Computed values

formula; case; theory; remark; result
α-cristobalite SiO2(101) slab with single (Q3) silanols at a coverage of 4.9 nm⁻²; "C atom (in C7H20HfN3; bonded to 3 H and C; one of 2 alike) of the adsorbed product of the step O-Hf(NEtMe)3* + MeNH2 → O-Hf(NHMe)(NEtMe)2* + HNEtMe (earlier: Hf(NEtMe)4 binds at O-H and loses NEtMe as HNEtMe), surface coverage 0.61 nm⁻²"; r²SCAN ΔSCF on r²SCAN+rVV10 geometries; "its lab check passed, but had no case like this; the product may have lower forms"; core-level C 1s binding energy (from the vacuum level of the adsorbate-free surface, calibrated to one measured line) 289.75 eV
atomic Cl adsorbed on GaN(0001), with three Cl for every four top Ga atoms; coverage of 0.95 nm⁻²; ωB97M-V//r²SCAN+rVV10; "not checked against measurements; the slab has an unscreened polarization field; at best metastable, as a reacted form is lower in r2SCAN+rVV10"; "adsorption energy (negative if bound) -0.43 eV; adsorption energy (against half a free Cl2 molecule) 0.82 eV"
B-Ta2O5; N_O defect, 8f Wyckoff site, 2 Ta neighbours, mean distance 1.92 Å; r2SCAN meta-GGA; this charge state isn't settled; local moment on the N atom (charge +2, in its PAW sphere) 0.44 μB
Si-O cleavage by aqueous HF/H3PO4 in a Si(OSiH3)2F-OSiH3 cluster representing SiO2; 1 M pre-complexed etchant, +3 explicit H2O, associative route; ωB97M-V/C-PCM//B3LYP-D4; "this method missed its lab check; the change with temperature is unreliable"; "log10 of the Eyring rate per bond in s⁻¹ (80 °C, 1 mol/L of preassociated etchant) 0.5; log10 of the Eyring rate per bond in s⁻¹ (160 °C, 1 mol/L of preassociated etchant) 0.7"